LAK on r2SCAN geometries run on amorphous GaZnO_x (Ga/Zn = 1/1), Ga atom (bonded to 4 O at 1.81 to 1.92 Å) (the 2nd highest in coupling of 6 such), defect-free quenched configuration #3 (remark: such values missed their lab check; a learned potential made the glass) finished: ⁷¹Ga quadrupole coupling constant (C_Q) = 14.0 MHz
r2SCAN+rVV10 run on a shorted capacitor of polar (Pca21) Hf0.5Zr0.5O2 (001) between N-ended TiN(111) electrodes, 8 cation planes thick, ordered alloy, rock-salt TiN strained to fit the film, abrupt single-domain model, polarization counted from cubic fluorite, with 1/2 O added and 1/2 H added for each outermost cation at its top interface, polarized toward the top interface, planes counted from the interface that the polarization points away from (remark: not checked against measurements; an electrode reconstructed) finished: out-of-plane polar cation–anion displacement in cation layer 8 = 0.31 angstrom
binary-encounter-Bethe (BEB) theory on G0W0 levels//ωB97X-D3(BJ) run on gaseous cyclopentanone (remark: not checked against measurements) finished: total electron-impact ionization cross section Q_ion(70 eV) = 14.0 Å², total electron-impact ionization cross section Q_ion(100 eV) = 13.8 Å², total electron-impact ionization cross section Q_ion(200 eV) = 11.2 Å², total electron-impact ionization cross section Q_ion(500 eV) = 6.63 Å², total electron-impact ionization cross section Q_ion(1000 eV) = 4.04 Å²
r2SCAN on HSE06 geometries run on monoclinic ZrO2 [P21/c], Sc on Zr's site next to a vacancy of O, charge 0, spin 1/2, on the O site with 3 Zr at a mean 2.09 Å, about C1 symmetry, nucleus: Sc with 6 O at 2.06 to 2.22 Å, part of the defect, 4.16 Å from the atom with the most spin (remark: not checked against measurements) finished: scandium-45 quadrupole coupling constant (QCC) = -29.2 MHz